Si(OEt)4 adsorbed on bare GaN(10-10), molecular adsorbate, areal density 0.55 nm⁻² / r2SCAN+rVV10 (remark: partly dissociated, with a bond stretched by over 18%) / slab deformation energy 0.69 eV / adsorbate preparation energy 4.44 eV / adsorbate-surface interaction energy relative to the deformed fragments -8.74 eV / nonlocal vdW term of the adsorption energy -0.94 eV